Calculations on C$_6$H$_6$BrNO in P2$_1$ with r2SCAN+D3(BJ) yield an E$_{form}$ of -0.2 eV atom⁻¹.

With DFT-HSE06, we obtain for Mg2Al6N in Fm-3m an E$_{form}$ of 0.1 eV atom⁻¹.

Calculations on Ru$_2$O$_2$BrF$_3$ in C2 with vdW-DF-cx (remark: doubtful: it includes the strain energy of another functional's geometry) yield an E$_{form}$ of -1.3 eV atom⁻¹.

With DFT-PBEsol, we obtain for Ge$_8$Bi$_2$AsP$_3$ in Pm an E$_{form}$ of 0.1 eV atom⁻¹.

With PET-MAD-S 1.6 (machine-learned potential), we obtain for Sn$_2$GePb$_5$ in Amm2 an E$_{form}$ of 0.2 eV atom⁻¹.

With SCAN, we obtain for SnPd$_2$ in P6$_3$/mmc (remark: doubtful: it includes the strain energy of another functional's geometry) an E$_{form}$ of -0.5 eV atom⁻¹.

With MACE-MPA-0 (machine-learned potential), we obtain for CuInSe in R$\bar{3}$m an E$_{form}$ of 0.0 eV atom⁻¹.

With DFT-PBEsol, we obtain for In2AsP in Imm2 an E$_{form}$ of 0.0 eV atom⁻¹.

With DFT-PBEsol, we obtain for HgCd$_5$S$_5$Se in Cm an E$_{form}$ of -0.5 eV atom⁻¹.

With DFT-PBEsol, we obtain for AlGaZnSe$_4$ in I$\bar{4}$ an E$_{form}$ of -0.7 eV atom⁻¹.

With RPA@r2SCAN, we obtain for Cu$_5$W in P$\bar{6}$2m an E$_{form}$ of 0.3 eV atom⁻¹.

Calculations on SnPtHf$_6$ in P$\bar{3}$ with DFT-PBEsol yield an E$_{form}$ of -0.5 eV atom⁻¹.